At the dielectric-dependent PBE0 level, the amorphous Zr₀.₆Y₀.₄O₁.₈/4H-SiC interface (remark: a learned potential made the glass) shows a calculated insulator bandgap Eg of 5.69 eV.
At the DFT (r2SCAN) level, Ba3Ti on amorphous ZrO2 (remark: a learned potential made the glass) shows a vacuum work function of the electrode cleaved from the insulator of 2.43 eV.
According to r²SCAN+rVV10 with HSE06 band edges, Ge(110) deposited on LaScO₃(100) has a ΔEv (Ge relative to LaScO₃) of 3.91 eV and a ΔEc (Ge relative to LaScO₃) of -1.25 eV.
At the r²SCAN+rVV10 level, YIr₂(111) grown on YRh₂(111) shows a separation work of 4.96 J m⁻², a shortest nearest-neighbour distance across the interface of 2.64 angstrom and a ΔΦ (YIr₂ relative to YRh₂) of 1.09 eV.
At the DFT (r2SCAN) level, Al₂Au₂Nd (P4/nmm, tetragonal) shows a formation energy per atom of -0.82 eV per atom.
At the r²SCAN+rVV10 level, Bi₂OS₂(001) grown on GaAs(100) shows a separation work of 0.561 J m⁻², a shortest nearest-neighbour distance across the interface of 2.79 angstrom and an interface dipole Δ of -0.675 eV.
According to r²SCAN+rVV10 with HSE06 band edges, BiGaO₃(001) deposited on rhombohedral Al₂O₃(112̄3), lattice match 2 has a ΔEv (BiGaO₃ relative to Al₂O₃) of 1.25 eV and a ΔEc (BiGaO₃ relative to Al₂O₃) of -4.01 eV.
At the r²SCAN+rVV10 with HSE06 band edges level, I-42d CuAlSe2(110) on Fm-3m CeO2(110) shows a ΔEv (CuAlSe₂ relative to CeO₂) of 2.07 eV and a ΔEc (CuAlSe₂ relative to CeO₂) of 0.899 eV.
According to r²SCAN+rVV10 with HSE06 band edges, Fm-3m PbSe(110) on F-43m NbRuSb(110) has a ΔEv (PbSe relative to NbRuSb) of -0.320 eV and a ΔEc (PbSe relative to NbRuSb) of -1.00 eV.
According to r²SCAN+rVV10 with HSE06 band edges, a Pt(111)/Si₂CN₄(100) Schottky contact (remark: this method failed a lab check: a barrier's change between two metals on one substrate) has a ΦBn of 3.68 eV and a ΦBp of 2.08 eV.
At the DFT (r2SCAN) level, HfSi on top of InAs(001) shows an interface energy E_int of 0.648 J m⁻².
At the r²SCAN+rVV10 level, Ag(111) grown on bcc W(111) shows a separation work of 2.80 J m⁻², a shortest nearest-neighbour distance across the interface of 2.66 angstrom and a ΔΦ (Ag relative to W) of 0.193 eV.